{"formula": "thermal ALD of Ni on Ni(111) from Ni(CO)4, then H2O", "case": "doses: 10 Pa for 2 s then 100 Pa for 10 s, with 5 s purges", "xc": "a mean-field microkinetic model on optB88-vdW//rev-vdW-DF2 (worse than guessing on published processes)", "remark": "this model missed its lab check; the model has no sink for the precursor's carbon, so any that stays limits growth; unlimited, CVD-like growth from an endless supply of gas", "net Ni growth per cycle (100 °C) [atoms/nm²]": 10, "net Ni growth per cycle (200 °C) [atoms/nm²]": 5400}
{"formula": "thermal ALD of NiSi on Ni/Si-terminated NiSi(010) (axes b < a < c) from Ni(acac)2, then Si2Cl6, then H2", "case": "doses: 10 Pa for 2 s then 100 Pa for 10 s then 100 Pa for 10 s, with 5 s purges, acac: acetylacetonate", "xc": "a mean-field microkinetic model on optB88-vdW//rev-vdW-DF2 (worse than guessing on published processes)", "remark": "this model missed its lab check; the precursor already loosens a ligand as it lands; the model has no sink for the precursor's carbon, so any that stays limits growth; saturation is unsure, as dense layers rebuild the surface; no growth of NiSi, with solid SiO2 favoured; that may be false, as this functional puts deposition too far uphill", "net Ni growth per cycle (400 °C) [atoms/nm²]": 0.00, "net Si growth per cycle (400 °C) [atoms/nm²]": 0.00}